Computed values

InP (indium monophosphide), O-H pair (O_P–Hᵢ), charge +1, spin 1/2, about C3v symmetry, nucleus: P with 4 In at 2.55 to 2.59 Å, 4.11 Å from the atom with the most spin, mean of 6 alike; hybrid DFT (HSE06) (remark: this charge is never the stable one; the isotropic part lacks core polarization); isotropic ³¹P hyperfine coupling constant: 2.90 MHz; dipolar ³¹P hyperfine coupling T (A∥ = A_iso + 2T): 2.90 MHz